DFT results

With r²SCAN+rVV10, we obtain for KNa2Mg2F7 (I4/mmm) a density of 2.98 g cm⁻³, an energy relative to competing phases of 40 meV atom⁻¹ and a cohesive energy (E_coh) of 4.53 eV atom⁻¹. Calculations on monoclinic Mo3InO6 (P21/m) with r²SCAN+rVV10 yield a density of 5.88 g cm⁻³, a cohesive energy (E_coh) of 5.59 eV atom⁻¹ and a DOS at E_F of 0.185 per eV per atom. In the lab, GeSe (Pnma) shows a density of 5.6 g/cm³ and a cohesive energy of 642 kJ/mol (heats of formation). With r²SCAN+rVV10, we obtain for rhombohedral germanium monoselenide (GeSe) (R-3m) a density of 5.30 g cm⁻³ and a cohesive energy (E_coh) of 3.62 eV atom⁻¹. With r²SCAN+rVV10, we obtain for Cs2AgTaTe4 (Fddd) a density of 5.50 g cm⁻³ and a cohesive energy (E_coh) of 3.68 eV atom⁻¹.